LaFe2Si (R-3m) by r²SCAN => permittivity at 633 nm (ε1) -0.63, permittivity at 633 nm (ε2) 23
AlNi5Si (P4/mmm) by r²SCAN => permittivity at 633 nm (ε1) -12, permittivity at 633 nm (ε2) 21
CaRu2CP (Cmcm) by r²SCAN => permittivity at 633 nm (ε1) 5.7, permittivity at 633 nm (ε2) 15
AlZn3Ag2 (C2/m) by r²SCAN => permittivity at 633 nm (ε1) -25, permittivity at 633 nm (ε2) 22